Computed values

Crystal  Symmetry  Method  Result
Mg₅SiSb₂  R3̄m  r2SCAN+rVV10  electron effective mass for density of states calculations 0.54 m_e; electron effective mass in the lightest direction 0.22 m_e; electron effective mass in the heaviest direction 0.26 m_e; splitting between the lowest and next conduction bands at the conduction band minimum 0.23 eV; DOS effective mass md* for holes 0.51 m_e; smallest principal effective mass of holes 0.13 m_e
BiNbO4  C2/c  r2SCAN meta-GGA  electron effective mass for density of states calculations 3.11 m_e; electron effective mass in the lightest direction 0.61 m_e; electron effective mass in the heaviest direction 13.55 m_e; splitting between the lowest and next conduction bands at the conduction band minimum 0.57 eV; DOS effective mass md* for holes 2.02 m_e; smallest principal effective mass of holes 0.55 m_e
1T-ZrS₂  P3̄m1  r2SCAN+D4  electron effective mass for density of states calculations 2.17 m_e; smallest splitting between the lowest and next conduction bands near the conduction band minimum 2.11 eV; electron effective mass in the lightest direction 0.56 m_e; electron effective mass in the heaviest direction 2.16 m_e; splitting between the lowest and next conduction bands at the conduction band minimum 2.31 eV; DOS effective mass md* for holes 3.28 m_e
defect chalcopyrite HgGa₂S₄  I4̄  r2SCAN meta-GGA  electron effective mass for density of states calculations 0.22 m_e; electron effective mass in the lightest direction 0.20 m_e; electron effective mass in the heaviest direction 0.29 m_e; splitting between the lowest and next conduction bands at the conduction band minimum 1.98 eV; DOS effective mass md* for holes 3.24 m_e; smallest principal effective mass of holes 1.13 m_e
Li₃SnSb₃Te₇  R3  r2SCAN+rVV10  electron effective mass for density of states calculations 1.79 m_e; electron effective mass in the lightest direction 0.14 m_e; electron effective mass in the heaviest direction 0.23 m_e; splitting between the lowest and next conduction bands at the conduction band minimum 0.29 eV; DOS effective mass md* for holes 0.38 m_e; smallest principal effective mass of holes 0.16 m_e
Ca2PbO4  Pbam  r2SCAN meta-GGA  electron effective mass for density of states calculations 0.405 m_e; electron effective mass in the lightest direction 0.357 m_e; electron effective mass in the heaviest direction 0.457 m_e; splitting between the lowest and next conduction bands at the conduction band minimum 1.30 eV; DOS effective mass md* for holes 2.66 m_e; smallest principal effective mass of holes 1.178 m_e
Cs₂HfI₆  P3̄m1  r2SCAN+rVV10  electron effective mass for density of states calculations 4.18 m_e; electron effective mass in the lightest direction 1.63 m_e; electron effective mass in the heaviest direction 2.93 m_e; splitting between the lowest and next conduction bands at the conduction band minimum 0.16 eV; DOS effective mass md* for holes 2.36 m_e; smallest principal effective mass of holes 1.21 m_e
SmMnO₃  Pnma  r2SCAN meta-GGA  electron effective mass for density of states calculations 3.07 m_e; electron effective mass in the lightest direction 0.54 m_e; electron effective mass in the heaviest direction 6.95 m_e; splitting between the lowest and next conduction bands at the conduction band minimum 0.96 eV; DOS effective mass md* for holes 3.58 m_e; smallest principal effective mass of holes 1.62 m_e